First-principles data

| formula | symmetry | functional | result |
|---|---|---|---|
| Ga5 Ni2 Y4 | No. 10 | r2SCAN | imaginary part of the dielectric constant due to interband transitions at 3 eV 12; imaginary part of the dielectric constant due to interband transitions at 5 eV 7.2 |
| dimanganese phosphide (Mn<sub>2</sub>P) | No. 129 | r2SCAN | imaginary part of the dielectric constant due to interband transitions at 3 eV 13; imaginary part of the dielectric constant due to interband transitions at 5 eV 8.2 |
| Sc3AuN | R-3c | r2SCAN | imaginary part of the dielectric constant due to interband transitions at 0.5 eV 20; imaginary part of the dielectric constant due to interband transitions at 0.75 eV 17; imaginary part of the dielectric constant due to interband transitions at 1 eV 15; imaginary part of the dielectric constant due to interband transitions at 1.25 eV 18; imaginary part of the dielectric constant due to interband transitions at 1.5 eV 13; imaginary part of the dielectric constant due to interband transitions at 2 eV 10 |
| In3 La2 Pd1 | No. 25 | r2SCAN | imaginary part of the dielectric constant due to interband transitions at 0.5 eV 38; imaginary part of the dielectric constant due to interband transitions at 0.75 eV 29; imaginary part of the dielectric constant due to interband transitions at 1 eV 23; imaginary part of the dielectric constant due to interband transitions at 1.25 eV 26; imaginary part of the dielectric constant due to interband transitions at 1.5 eV 24; imaginary part of the dielectric constant due to interband transitions at 2 eV 17 |